Q: What does HSEsol+SOC give for a perovskite-type CdGeO3(100) slab (10.6 Å thin film)?
A: The IP is 6.9 eV.

Task: estimate the r²SCAN result for the (001) surface of MgHgO2 [C2/c] (5.3 Å film).
Answer: IP 6.0 eV

Task: estimate the GGA-PBEsol result for a thin film exposing the (100) face of AgZnVO4 (with a thickness of about 8 Å).
Answer: IP 6.9 eV

Task: estimate the r²SCAN result for an InGaAs2(100) slab [No. 115] (18.7 Å thin film).
Answer: IP 5.0 eV

Task: estimate the HSE result for a RaO(11-20) slab [No. 194] (15.5 Å thin film).
Answer: IP 2.7 eV

Q: What does LDA give for a freestanding sheet of GeC [No. 10] (1L)?
A: The IP is 4.6 eV.

Task: estimate the LDA result for a GaSiO3(10-11) slab [No. 162] (10.1 Å thin film).
Answer: IP 7.2 eV

Task: estimate the GAM result for a Tl2Pb2Se3(110) slab [No. 12] (4.1 Å thin film).
Answer: IP 4.5 eV

Q: What does r²SCAN give for a Ga3AlAs2Sb2(010) slab [No. 8] (10.5 Å thin film)?
A: The IP is 5.0 eV.

Q: What does HSE give for a sheet of Th2S2SeH2?
A: The IP is 7.8 eV.

Q: What does r²SCAN+D3(BJ) give for a K2NiF4-type Ca2SiO4(100) slab [No. 139] (3.6 Å thin film)?
A: The IP is 4.5 eV.

Task: estimate the r²SCAN+D3(BJ)-ATM+SOC result for an Al2PSb(11-20) slab [No. 160] (10.3 Å thin film).
Answer: IP 5.1 eV

Task: estimate the GGA-PBEsol result for a Bi2Te2Se(010) slab [No. 11] (8.7 Å thin film) (remark: doubtful: the cells may differ in a second way, such as a distortion that only some of them made, so their differences needn't come from the stated change).
Answer: IP 5.3 eV

Q: What does r²SCAN+rVV10 give for a sheet of Bi2PoSe2 [R3m] (1 layer) (remark: doubtful)?
A: The IP is 6.1 eV.

Q: What does SCAN+rVV10 give for a RbTlAu2I4(010) slab [No. 23] (4.3 Å thin film)?
A: The IP is 5.9 eV.

Task: estimate the r²SCAN+D4 result for a KAsF6(010) slab [No. 12] (3.8 Å thin film).
Answer: IP 9.9 eV

Task: estimate the HSE12s result for a CaYCuTe3(010) slab [No. 11] (8.4 Å thin film).
Answer: IP 5.4 eV

Task: estimate the HSE result for a SrGeV2O8(100) slab [No. 12] (4.2 Å thin film).
Answer: IP 7.5 eV

Q: What does LDA give for the (100) surface of Cu2AlBS4 [I-4] (5.1 Å film) (remark: doubtful: the cells may differ in a second way, such as a distortion that only some of them made, so their differences needn't come from the stated change)?
A: The IP is 5.5 eV.

Task: estimate the GGA-PBEsol result for the (100) surface of CdS [P42/mnm] (10.6 Å film).
Answer: IP 6.0 eV
Experiment gives CdS (phase not stated) an ionisation energy of 7.26 eV (photothreshold).

Task: estimate the HISS result for a CuAsSe2(100) slab [No. 33] (11.4 Å thin film) (remark: doubtful: the cell's symmetry or starting geometry may have kept it from a lower structure).
Answer: IP 5.3 eV

Q: What does TM give for the (100) surface of TiSiO4 [P-421m] (8.7 Å film)?
A: The IP is 7.7 eV.

Task: estimate the HSE06+D3(BJ) result for a freestanding sheet of 2×2×2 charge-density-wave TiSe2 (1L).
Answer: IP 5.5 eV

Task: estimate the HSE result for the (001) surface of SrO2 [Immm] (9.7 Å film).
Answer: IP 4.4 eV